Simulation summary

Formula; Symmetry; Case; Theory; Remark; Result; experiment
C-type La₂O₃; -; substitutional Y impurity at the La site (site 2 of 2), site fraction 1/16; PBEsol; -; "calculated width of the largest electronic gap close to EF 3.344 eV; calculated energy of the lowest unoccupied state relative to the highest occupied state 3.344 eV"; La2O3 (C-form, Ia-3): optical gap 5.6 eV (film, onset of strong absorption, UV absorption edge)
Ca2SeTe; R-3m; As substituting for Se, 1 in 7; PBE; doubtful: the moment doesn't fit the electron count, so bands are partly filled on this k-mesh; "net μ_spin per cell 0.775 μB; largest single-site spin moment (m_max) 0.170 μB"; -
(100) Ni₂YP₂ surface; I4/mmm; 3.8 Å thick film; PBEsol; -; D(E) averaged from about 0.2 eV below to about 0.2 eV above EF 0.658 states/eV per atom; -
(001) SrCsBr₃ surface; Pnma; 8.1 Å thick film; PBEsol; -; calculated band gap Eg 4.17 eV; -
tetragonal Pb₃O₄; -; -; r2SCAN; -; enthalpy of formation -1.17 eV/atom; formation enthalpy -171.7 kcal/mol (red lead, 298 K)
SnSi₂GeO₈; Pmmm; -; MACE-MPA-0 (machine-learned potential); -; enthalpy of formation -2.13 eV/atom; -
hexagonal Na₃Sb; P6₃/mmc; substitutional Ge impurity at the Sb site, site fraction 1/6; r2SCAN; -; "calculated width of the largest electronic gap close to EF 0.492 eV; calculated energy of the lowest unoccupied state relative to the highest occupied state 0.000 eV"; Na3Sb (hexagonal, P63/mmc): band gap 1.1 eV (n-type photocathode)
TaCrAlC; P-3m1; Ti substituting for Ta, 12.5% Ti; r2SCAN; doubtful: the average over energy may be far from the value at the Fermi level itself, and can even change the other way; D(E) averaged from about 0.4 eV below to about 0.4 eV above EF 0.477 states/eV per atom; -
Al₆Ni₄HfBa; P6/mmm; substitutional Pt impurity at the Ni site (site 1 of 2), site fraction 1/12; PBEsol; -; D(E) averaged from about 0.4 eV below to about 0.4 eV above EF 0.581 states/eV per atom; -
wolframite-type MnMoO4; P2/c; In substituting for Mn, 1 in 4; PBE; "not the ground state; doubtful: it includes the strain energy of another functional's geometry"; energy of substitution 0.77 eV; -
SnSiO₄; C222₁; substitutional N impurity at the O site (site 1 of 2), site fraction 1/16; PBEsol; -; "a 7.126 Å; b-axis length 6.963 Å; unit-cell parameter c 7.511 Å; average distance from the dopant atom to the nearest neighboring atom 1.765 Å; ΔV_atom/V_atom -4.462 %"; -
Ga₂InAlO₆; R3; -; PBE; -; CBM effective mass 0.25 m_e; -
Ni₂Co₂Fe; C2/m; -; MACE-MPA-0 (machine-learned potential); -; lowest Γ-point phonon frequency excluding acoustic modes (imaginary reported as negative) 137.6 cm^-1; -
(100) AlNaGe surface; P4/nmm; 8.3 Å thick film; r2SCAN; -; calculated minimum vertical band gap 0.287 eV; -
(11-20) In₃As₂Sb surface; P3m1; 4.4 Å thick film; PBE; -; VBM depth below vacuum 4.84 eV; -
Au2InSnSb2; R3m; (11-20) surface, 7.3 Å film; PBE; -; "⟨dNN⟩ 2.847 Å; extent of the slab's atomic coordinates along the surface normal 5.389 Å; closest atom–atom distance 2.778 Å"; -
β-Sn₃N₄; -; -; PBE; without LO-TO splitting; highest phonon wavenumber at q = 0 (without LO–TO splitting) 736 cm^-1; -
Ti2SeS; Imm2; neutral S vacancy, 32-atom cell; r2SCAN; -; D(E) averaged from about 0.4 eV below to about 0.4 eV above EF 0.396 states/eV per atom; -
AgAlO2; P63/mmc; -; PBEsol; -; "a 2.882 Å; unit-cell parameter c 12.18 Å; calculated density 6.325 g/cc; ⟨dNN⟩ 1.962 Å; average bond length from Al to its 6 closest atoms 1.920 Å"; a = 2.896, c = 12.219 Å (2H, single crystal, X-ray diffraction)
(110) MoTiN surface; I4₁md; 4.4 Å thick film; PBEsol; -; E_vac − EF 3.71 eV; -
hexagonal MoP; -; with -0.8% equibiaxial strain applied parallel to (0001); rSCAN; -; D(E) averaged from about 0.4 eV below to about 0.4 eV above EF 0.366 states/eV per atom; -
GaIn₅As₆; Cm; -; PBE; without LO-TO splitting; highest phonon wavenumber at q = 0 (without LO–TO splitting) 222 cm^-1; -
AuBr; P42/ncm; sheet, 1 layer; PBE+D3; -; VBM depth below vacuum 5.06 eV; -
Cu₂ScY; P4/mmm; -; WC; -; D(E) averaged from about 0.4 eV below to about 0.4 eV above EF 0.788 states/eV per atom; -